TaFeCoGa in No. 216, (110) surface, top layer TaFeCoGa, then TaFeCoGa by r²SCAN => tensile surface stress averaged over directions 2.6 N/m
Pd₅S₂ in No. 15, (100) surface, top layer a half layer of Pd, then Pd and S by r²SCAN => tensile surface stress averaged over directions 0.1 N/m
BaCuSF in P4/nmm, (101) surface, ending in S over CuF by r²SCAN => tensile surface stress averaged over directions 0.6 N/m
tetragonal BaNi₂As₂, (001) surface, top layer a half layer of Ba, then As by r²SCAN => tensile surface stress averaged over directions 0.7 N/m
Bi₃In₃S₈ in No. 166, (011̄2) surface, top layer a half layer of Bi₂S₂, then S by r²SCAN+rVV10 => tensile surface stress averaged over directions 0.9 N/m
CaAu₂ in No. 74, (001) surface, top layer 2 Au, then Ca by r²SCAN => tensile surface stress averaged over directions 1.1 N/m
LaMg2 in P63/mmc, (10-10) surface, ending in La2Mg over 2 Mg by r²SCAN => tensile surface stress averaged over directions 0.4 N/m
B1 YBi, (111) surface, top layer a half layer of Bi, then Y by r²SCAN+rVV10 => tensile surface stress averaged over directions 0.0 N/m
SrAl₂Ge₂ in No. 164, (0001) surface, top layer a half layer of Sr, then Ge by r²SCAN => tensile surface stress averaged over directions 0.2 N/m
ErCo2B2 in I4/mmm, (103) surface, ending in Co over B by r²SCAN => tensile surface stress averaged over directions 1.7 N/m
TaNb₄ in No. 87, (100) surface, top layer Nb, then Nb and Ta by r²SCAN => tensile surface stress averaged over directions 2.2 N/m
B20 MnSi in P213, (110) surface, ending in Si over MnSi by r²SCAN => tensile surface stress averaged over directions 1.3 N/m
Mg₅Zn in No. 123, (103) surface, top layer Mg, then Mg and MgZn by r²SCAN => tensile surface stress averaged over directions 1.2 N/m
Zr4GaN2 in Cmcm, (100) surface, ending in Zr4GaN2 over Zr4GaN2 by r²SCAN => tensile surface stress averaged over directions 2.1 N/m
YPd₅Ga₂ in No. 139, (001) surface, top layer Ga, then 2 Pd by r²SCAN => tensile surface stress averaged over directions 0.6 N/m
Li4Si2H in Cmmm, (021) surface, ending in half a plane of Li over Li and Si by r²SCAN => tensile surface stress averaged over directions 0.0 N/m
Ba₅Nb₂O₉(O₂) in No. 15, (110) surface, top layer a half layer of Ba₄O₂, then O by r²SCAN => tensile surface stress averaged over directions 0.7 N/m
CaNiGa₄ in No. 63, (010) surface, top layer a half layer of Ga, then Ga by r²SCAN => tensile surface stress averaged over directions 0.0 N/m
Ti3GaC in Cmcm, (010) surface, ending in half a plane of Ga over 2 Ti by r²SCAN => tensile surface stress averaged over directions 2.3 N/m
Sr₃MgTa₂O₉ in No. 164, (011̄2) surface, top layer a half layer of O, then SrTaO by r²SCAN => tensile surface stress averaged over directions 1.1 N/m
D022 HfAl3 in I4/mmm, (112) surface, ending in HfAl3 over HfAl3 by r²SCAN => tensile surface stress averaged over directions 1.1 N/m
AgSeS₂O₈ in No. 12, (101̄) surface, top layer O, then 2 O by r²SCAN+rVV10 => tensile surface stress averaged over directions -0.2 N/m
YCr₄Al₈ in No. 139, (110) surface, top layer a half layer of Cr, then 2 Al by r²SCAN => tensile surface stress averaged over directions 1.3 N/m
CaCu₂Si₂ in No. 139, (001) surface, top layer a half layer of Ca, then Si by r²SCAN => tensile surface stress averaged over directions 0.2 N/m
Co(VO)₂(PO₄)₂ in No. 14, (010) surface, top layer a half layer of O, then V by r²SCAN+U => tensile surface stress averaged over directions 1.4 N/m
In₂F₃ in No. 12, (100) surface, top layer In, then F by r²SCAN => tensile surface stress averaged over directions 0.2 N/m
Re₂N in No. 194, (0001) surface, top layer a half layer of N, then Re by r²SCAN => tensile surface stress averaged over directions 3.4 N/m
FeB-type YPt, (210) surface, top layer Pt, then Y by r²SCAN => tensile surface stress averaged over directions 1.1 N/m
LaZnIn5 in P4/mmm, (001) surface, ending in half a plane of Zn over 2 In by r²SCAN => tensile surface stress averaged over directions 0.9 N/m
SrAgGa in No. 187, (0001) surface, top layer a half layer of Sr, then AgGa by r²SCAN => tensile surface stress averaged over directions 0.5 N/m
CuP₁₅ in No. 2, (11̄0) surface, top layer P, then P, P, 2 P, P and P by r²SCAN+rVV10 => tensile surface stress averaged over directions 0.0 N/m
LaPdSb in P63/mmc, (10-12) surface, ending in PdSb over 2 La by r²SCAN+rVV10 => tensile surface stress averaged over directions 1.3 N/m